Computed values

We ran DFT (r2SCAN) on Y2CuAu (Fm-3m) (using the Y2CuGa cell parameters) and found that its mean NN distance is 3.056 Å and its Au-site bond length averaged over the 8 nearest neighbours is 3.056 Å.
We ran evGW0@r2SCAN on wurtzite-derived beryllium silicon nitride (under biaxial strain of -0.8% in the (001) plane) and found that its calculated direct gap Eg,dir is 7.170 eV.
We ran HISS+SOC on W3Al2 (P4/mbm) and found that its calculated band-gap energy is 0.00 eV.
We ran DFT (PBEsol) on Heusler HfRu2Sn (Fm-3m) (remark: without LO-TO splitting) and found that its highest phonon wavenumber at q = 0 (without LO–TO splitting) is 220 cm-1.
When Al4SbBi3 (P-43m) is calculated with hybrid DFT (HSE06), the bulk modulus B is 48 GPa.
We ran hybrid DFT (HSE06) on Sr2CuO4 (I4/mmm) and found that its cell volume per atom is 13.0 Å^3/atom.
We ran DFT (LDA) on Hf2ZrS2Te2Se2 (C2/m) and found that its calculated band-gap energy is 0.00 eV.
We ran hybrid DFT (HSE06) on RhPt2Ga2 (P-3m1) and found that its E_f is -0.74 eV atom⁻¹.